r2SCAN on HSE06 geometries run on corundum (Al2O3), silicon–zirconium complex (Si(Al)–Zr(Al)), charge -1, spin 1/2, about C1 symmetry, nucleus: Zr with 6 O at 2.10 to 2.23 Å, part of the defect and with the most spin (remark: hardly checked against measurements for such a metal; this charge is never the stable one; much of the isotropic part may be the PAW potential's error; the isotropic part is numerically unsure by about 3 MHz; the orbital term is left out, and may be large; the isotropic part lacks core polarization; in a test radical the isotropic part was over 25% off the all-electron value) finished: isotropic ⁹¹Zr hyperfine coupling a = 96.6 MHz
DFT-HSE06 run on m-ZrO2, fluorine–yttrium complex (F(O)–Y(Zr)), charge -1, spin 1/2, on the O site with 3 Zr at a mean 2.09 Å, about C1 symmetry, nucleus: Zr with 7 O at 2.08 to 2.26 Å, 3.24 Å from the atom with the most spin (remark: hardly checked against measurements for such a metal; much of the isotropic part may be the PAW potential's error; the isotropic part is numerically unsure by about 3 MHz; the orbital term is left out, and may be large; the isotropic part lacks core polarization) finished: isotropic ⁹¹Zr hyperfine coupling a = 30.9 MHz
DFT-HSE06 run on HfZrO4 (hafnium zirconium oxide) (space group Pc), lanthanum–yttrium complex (La(Hf)–Y(Hf)), polar orthorhombic phase, Hf and Zr in alternate (001) planes, charge -1, spin 1/2, about C1 symmetry, nucleus: Zr with 7 O at 2.04 to 2.30 Å, 4.04 Å from the atom with the most spin (remark: this charge is never the stable one; the isotropic part is numerically unsure by about 3 MHz; the isotropic part lacks core polarization) finished: isotropic ⁹¹Zr hyperfine coupling a = -15.2 MHz
DD-PBE0 on HSE06 geometries run on ZrSiO4 (space group I41/amd), N on O's site, charge +2, spin 1/2, about C1 symmetry, nucleus: Zr with 7 O at 2.02 to 2.45 Å and 1 N at 2.21 Å, 2.21 Å from the atom with the most spin (remark: a lower, rearranged state exists; the isotropic part is numerically unsure by about 3 MHz; the isotropic part lacks core polarization) finished: isotropic ⁹¹Zr hyperfine coupling a = 6.48 MHz